First-principles data

* bare Ru(0001) versus methylated amorphous SiO2 (a model of SiOCH), with 2.8 Si-CH3 and 1.4 OH per nm², initial uptake of tricarbonyl(1,3-cyclohexadiene)ruthenium after the inhibitor (dimethylamino)trimethylsilane (100 Pa; a layer with a one-molecule gap in each cell wherever it stays, which leaves SiOCH with none), precursor at 10 Pa: transition-state theory on rev-vdW-DF2//r2SCAN+rVV10 (no better than guessing on published processes) (remark: this method missed its lab check on sticking probabilities; first steps on ideal surfaces, not a film's selectivity; one patch of a glass that a learned potential made; the limits are for a further step that takes 1 s or no time; the slab may have a lower form; this approach missed its lab check on selectivity; uptake on Ru(0001) may be too high) lower limit of the common logarithm of the Ru(0001)-to-SiOCH uptake-rate ratio at 150 °C 15.1, lower limit of the common logarithm of the Ru(0001)-to-SiOCH uptake-rate ratio at 250 °C 13.5, lower limit of the common logarithm of the Ru(0001)-to-SiOCH uptake-rate ratio at 350 °C 12.4, upper bound on log10 of the uptake-rate ratio, Ru(0001) to SiOCH, at 150 °C 17.6, upper bound on log10 of the uptake-rate ratio, Ru(0001) to SiOCH, at 250 °C 15.3, upper bound on log10 of the uptake-rate ratio, Ru(0001) to SiOCH, at 350 °C 13.7
* V_O in amorphous In-Zn-O (In:Zn = 1:2 at. ratio), 156-atom sample no. 4: HSE06 (relaxed in HSE06) + transition-state theory with r2SCAN prefactors (remark: a learned potential made the glass; not checked against measurements) diffusion activation energy of the defect (charge state +2, 100–400 °C) 1.05 eV, log10 of the pre-exponential factor of the diffusion coefficient in cm²/s, q = +2, from 100 to 400 °C -2.6
* Ce-substituted anatase TiO2 (2 Ce on Ti sites per 8 formula units), one quasi-random cell, stress-free, space group P-1: DFT-PBEsol (remark: not checked against measurements; the anatase cell is partly reconstructed) lowest Γ-point optical phonon frequency (24-atom cell, no LO-TO splitting) 45 cm⁻¹, maximum optical phonon frequency at Γ (24-atom cell, LO–TO splitting neglected) 804 cm⁻¹
* thermal ALD of Ni2Si on Ni-terminated δ-Ni2Si(100) (axes b < a < c) from Ni(iPr-dad)2, then Si3H8, doses: 10 Pa for 2 s then 100 Pa for 10 s, with 5 s purges, iPr-dad: 1,4-diisopropyl-1,4-diazabutadiene: a mean-field microkinetic model on RPBE//rev-vdW-DF2 (worse than guessing on published processes) (remark: this model missed its lab check; growth from the precursor alone may be false; the model has no sink for the precursor's carbon, so any that stays limits growth; saturation is unsure, as dense layers rebuild the surface; no growth of Ni2Si; that may be false, as this functional puts deposition too far uphill) net Ni GPC at 400 °C 0.00 atoms/nm², net Si GPC at 400 °C 0.00 atoms/nm²
* amorphous Ga2O3, Ga atom (bonded to 4 O; 3.91 Å from the defect) at an O vacancy holding one H (charge +1; as H on metal; the missing O was bonded to 3 Ga; nearest metals Ga at 1.7 Å, Ga at 1.9 Å, Ga at 2.1 Å, Ga at 3.3 Å and Ga at 3.4 Å): LAK on r2SCAN geometries (remark: such values missed their lab check; a learned potential made the glass) nuclear quadrupole coupling constant C_Q of ⁷¹Ga 9.6 MHz
* the gas-phase dissociation Al(iPr)2 → Al(iPr) + iPr: B2GP-PLYP-D3(BJ)//ωB97X-D3(BJ) (remark: not checked against measurements) dissociation energy at 0 K 1.44 eV
* model SiOCH: methylated a-SiO2, 2.8 Si-CH3 nm⁻², 1.4 OH nm⁻², methanesulfonic acid adsorbed, 1.45 nm² cell: HSE06-D3(BJ)//r2SCAN+rVV10 (remark: not checked against measurements; one patch of a glass that a learned potential made; the slab may have a lower form) E_ads of the molecule (negative = bound) -1.06 eV
* Al–Cl bond cleavage in Al(N(CH3)2)Cl2* yielding Al(N(CH3)2)Cl* and Cl* on the Al/Rh termination of RhAl(110): RPBE//rev-vdW-DF2 (remark: this method puts whole depositions too far uphill) ΔEr (each adsorbed species calculated separately) -0.15 eV
* a-InGaZnO4 obtained at a quenching rate of 3 K ps⁻¹, Ga atom (with a share of the trapped electrons; neighbours O at 1.83, 1.83 and 1.91 Å; nearest metal Zn at 2.57 Å; 1.46 Å from the defect) at an O vacancy (charge 0; the missing O was bonded to 2 In, 1 Ga and 1 Zn; nearest metals Ga at 1.5 Å, Zn at 1.8 Å, In at 2.0 Å, In at 2.5 Å and Zn at 3.3 Å): HSE06 ΔSCF on r2SCAN geometries (remark: not checked against measurements; a learned potential made the glass) EB(Ga 2p) − ⟨EB(Ga 2p, defect-free film)⟩ -0.34 eV
* a-TiO2 (4.1 OH/nm²), HfCl4 adsorbed, 1.46 nm² cell: transition-state theory on optB88-vdW//r2SCAN+rVV10 (remark: not checked against measurements; one patch of a glass that a learned potential made) Arrhenius activation energy for molecular desorption (250 °C) 1.83 eV, log10 of the rate constant for non-dissociative desorption in s⁻¹ at 150 °C -4.2, log10 of the rate constant for non-dissociative desorption in s⁻¹ at 250 °C 0.0, log10 of the rate constant for non-dissociative desorption in s⁻¹ at 350 °C 2.8, log10 of the rate constant for non-dissociative desorption in s⁻¹ at 450 °C 4.8
* 4-atom Ni nucleus on a Co(0001) substrate, lowest heaped or upright form: RPBE d_min(Ni-Ni) in the cluster 2.35 Å, distance to the nearest surface Co atom 2.40 Å, net atomic charge summed over the cluster, Bader method -0.04 e, net Hirshfeld spin moment of the cluster 3.5 μB, metal–support adhesion energy of the whole cluster, with the free cluster held in its adsorbed shape (positive if bound) 6.41 eV
* gas-phase reaction Cu(nacnac)(CNMe) → Cu(nacnac) + CNMe, CNMe: methyl isocyanide, nacnac: N,N'-dimethyl-2,4-pentanediiminato: r2SCAN-D4//PBE0-D3(BJ) (remark: this method missed its lab check) bond dissociation enthalpy at 298 K 178.0 kJ mol⁻¹
* OH/NH-terminated β-Si3N4(0001) (6.0 OH/nm², 6.0 NH/nm²), etch step (*N)2(*NH)Si(OH) + HF(g) → (*N)2(*NH)SiF + H2O(g) (HF replacing OH, with a neighbouring group of the surface as the proton's relay), 1.50 nm² cell: r2SCAN+rVV10 (remark: this method missed its lab check on barriers; a higher saddle may lie on the way; the saddle covers only a later part of the step; the saddle covers only part of the step; the surface is metastable, as it has a lower form) reverse activation barrier with respect to the adsorbed final state 2.09 eV
* the reaction CHC(C)OH* → CHC(C)O* + H* on Rh(211): optB88-vdW//rev-vdW-DF2 (remark: not checked against measurements) ΔEr (each adsorbed species calculated separately) 0.15 eV
* amorphous In-Ga-O with In:Ga = 1:5, O atom (bonded to 3 Ga at 1.84 to 1.98 Å) (the 3rd highest in coupling of 4 such), defect-free, quenched sample 1: DFT-r2SCAN (remark: such values missed their lab check; a learned potential made the glass) ¹⁷O QCC (C_Q) 5.77 MHz, quadrupolar asymmetry parameter ηQ 0.54
* zinc-blende Si0.5Ge0.5 in F-43m, defect pair of a Ge monovacancy and O at an interstitial site, an ordered alloy, charge 0, atom: Si with 1 O at 1.69 Å and 3 Ge at 2.39 to 2.53 Å, 1.7 Å from the defect: HSE06 ΔSCF on r2SCAN geometries (remark: such values missed their lab check; one k-point can split like atoms by about 0.3 eV; the frozen core may make Si's shifts 10 to 20% too large) Si 2p core-level binding energy shift from the defect-free crystal 1.05 eV